DFT results

| formula | system | theory | distance from the Ni solute to the nearest Ru atom [Å] | net Bader charge of the Ni solute [e] | V_Voronoi of the Ni solute [Å³] |
|---|---|---|---|---|---|
| Ni in hcp Ru at the symmetric tilt grain boundary with boundary plane (11-22) and rotation axis [1-100] | lowest-energy site, one solute atom per 0.95 nm² | r2SCAN | 2.50 | 0.01 | 13.5 |